Computed values

* GaSbO4 [I41md, tetragonal]: DFT (r2SCAN) shear modulus μ 110 GPa, Young's modulus E 283 GPa
* chalcopyrite AlCuTe2: DFT (r2SCAN) shear modulus μ 27 GPa, Young's modulus E 70 GPa
* SnGa2CdAs4 [I-4, tetragonal]: DFT (r2SCAN) shear modulus μ 35 GPa, Young's modulus E 89 GPa
* Sc4PdPt2 [R-3m]: DFT (r2SCAN) shear modulus μ 45 GPa, Young's modulus E 120 GPa
* NaCl-type LaO: DFT (r2SCAN) shear modulus μ 66 GPa, Young's modulus E 170 GPa
* NaCl-type LaTe: DFT (PBEsol) shear modulus μ 24 GPa, Young's modulus E 63 GPa
* CuNbTe2 [P63mc]: DFT (r2SCAN) shear modulus μ 38 GPa, Young's modulus E 98 GPa
* BiAl2Sb [I-42d, tetragonal]: r2SCAN+rVV10 shear modulus μ 29 GPa, Young's modulus E 74 GPa
* Eu3InO [Pm-3m]: DFT (r2SCAN) shear modulus μ 30 GPa, Young's modulus E 75 GPa
* CaAs2P [P-1, triclinic]: DFT (r2SCAN) shear modulus μ 27 GPa, Young's modulus E 68 GPa
* Al2Ni9V [P4/mmm, tetragonal]: DFT (r2SCAN) shear modulus μ 108 GPa, Young's modulus E 277 GPa
* Hf7Sr2O16 [R-3, rhombohedral]: DFT (r2SCAN) shear modulus μ 98 GPa, Young's modulus E 252 GPa